* Si6Ge3CSn2 [Cm]: RPBE (remark: doubtful: it includes the strain energy of another functional's geometry) E_mix (ref. Si3Ge2Sn and Si3C2Sn, both Cm) 55.98 meV per atom
* hexagonal La2O3 [P-3m1]: HSE06@PBE computed band-gap energy 5.7 eV [experimental value: band gap = 6.0 eV (indirect, approximate)]
* Ge2N2O [Cmc21], (010) surface, 11.7 Å film: HSE06@PBE computed minimum vertical band gap 2.873 eV
* TiMo3N4 [P-6m2]: PET-OMAD-S (machine-learned potential) ΔE_f -0.9 eV atom⁻¹
* VWSi4 [C2/m]: GGA-PBE shortest interatomic distance 2.569 Å
* ReSi [P2_13]: r²SCAN+rVV10 computed band-gap energy 0.0 eV [experimental value: band gap = 0 eV (FeSi type, a metal, no gap)]
* Si3C [R3m], (11-20) surface, 6.8 Å film: GGA-PBE vacuum work function 4.7 eV
* CdSn5O6 [Pmm2]: r²SCAN+D3(BJ) density of states within about 0.4 eV of the Fermi energy 0.108 states/eV per atom
* CoNiAl2 [P4/mmm], (110) slab, film thickness 6.1 Å: GGA-PBE density of states within about 0.2 eV of the Fermi energy 0.565 states/eV per atom, spin polarization near the Fermi level 4.57 %, maximum spin magnetic moment on a single atom 0.311 μ_B
* S phase (MgCuAl2), (001) slab, film thickness 3.6 Å: PBE+D3(BJ) density of states within about 0.2 eV of the Fermi energy 0.830 states/eV per atom
* Mo2TeS3 [Cm], two-dimensional crystal, 1 ML: PBE+D3(BJ) cleavage energy E_cl 0.6 J/m2
* Ga2S2Te [I4_1md], Pb dopant on a Ga site, 1 of 12 replaced: r²SCAN total spin magnetic moment of the cell 1 μ_B, maximum spin magnetic moment on a single atom 0.276 μ_B
* Cd2ZnS3 [C2], (100) slab, film thickness 12.0 Å: revPBE IP 6.0 eV
* CuSnO2 [P4mm], sheet, 1 layer: LDA (remark: doubtful) cleavage energy E_cl 0.4 J/m2
* In2GaP2As [P3m1], (11-20) slab, film thickness 4.1 Å: LDA (remark: doubtful: it includes the strain energy of another functional's geometry) E_surf 0.6 J/m2
* NbWAlC [P63mc]: r²SCAN a-axis length 3.050 Å, cell length c 13.71 Å
* ScAl3O6 [R3], Ti dopant on a Sc site, 1 of 4 replaced: GGA-PBE a-axis length 4.948 Å, cell length c 13.36 Å, average nearest-neighbor distance at the 6-coordinate dopant site 2.078 Å, lattice volume change on a per-atom basis -0.430 %
* Nb6SnPb [Pm-3], In dopant on a Sn site, 1 of 4 replaced: PET-MAD-S 1.6 (machine-learned potential) ΔE_sub 0.6 eV
* orthorhombic SrCuO2, (001) slab, film thickness 8.0 Å: WC (remark: doubtful: it includes the strain energy of another functional's geometry) E_surf 1.0 J/m2
* Si5C [I-4m2]: BLYP density of states within about 0.4 eV of the Fermi energy 0.054 states/eV per atom
* TiN, (001) slab, film thickness 6.3 Å: PET-OMat-S (machine-learned potential) E_surf 1.1 J/m2
* Zr2CN [P4/mmm], (110) slab, film thickness 9.3 Å: AM05 (remark: doubtful: it includes the strain energy of another functional's geometry) E_surf 1.6 J/m2
* Ta6AlSiC4 [P-6m2], O substituting for C (site 1 of 2), 1 in 16: GGA-PBEsol density of states within about 0.4 eV of the Fermi energy 0.345 states/eV per atom
* ScAg2 [I4/mmm], (110) slab, film thickness 12.6 Å: GGA-PBE E_surf 1.1 J/m2